DFT results

r²SCAN predicts that rhombohedral Sr₂BiI in R3̄m has an electronic permittivity of 6.27.

Boltzmann equation in r²SCAN predicts that hexagonal LiZnSb in P6₃mc has a mean lattice thermal conductivity in r2SCAN at 300 K of 2.1 W/(m K), a ratio of the best direction's lattice thermal conductivity to the worst's at 300 K by the Boltzmann equation in r2SCAN of 1.19, a lattice thermal conductivity in its worst direction at 300 K by the Boltzmann equation in r2SCAN of 1.97 W/(m K) and a mean width of the phonons, as a share of their frequency, at 300 K by the Boltzmann equation in r2SCAN of 6.3 %.